DFT results

Within DFT (PBEsol), a sheet of W2MoS5Se (remark: doubtful) is found to have a CBM depth below vacuum of 4.18 eV.

Within vdW-DF-cx, a two-dimensional crystal of SnPt2S2Te3Se (uniaxial strain of +2.4% parallel to the shortest primitive vector) (remark: doubtful) is found to have a CBM depth below vacuum of 4.24 eV.

A two-dimensional crystal of InAl2GaSe6 (+2.4% in-plane biaxial strain) was studied in optB88-vdW (remark: doubtful), where its CBM depth below vacuum equals 5.52 eV.

A two-dimensional crystal of Bi2Se2Te was studied in HSE06@PBE, where its CBM depth below vacuum equals 4.66 eV.

Within DFT (PBEsol), a two-dimensional crystal of ordered SnS0.75Se0.25 (+0.75% in-plane biaxial strain) (remark: doubtful) is found to have a CBM depth below vacuum of 3.45 eV.

Within HSE06 hybrid DFT, a two-dimensional crystal of In3GaTe2Se2 (uniaxially strained in-plane by +2%, normal to a shortest lattice vector, remaining dimensions unchanged) is found to have a CBM depth below vacuum of 4.08 eV.

A two-dimensional crystal of tungsten ditelluride (WTe2) (+0.75% in-plane biaxial strain) was studied in SCAN, where its CBM depth below vacuum equals 3.75 eV.

Within HSE06 hybrid DFT, a two-dimensional crystal of P2SeS2 (with the lattice vectors of As2SeS2) is found to have a CBM depth below vacuum of 3.39 eV.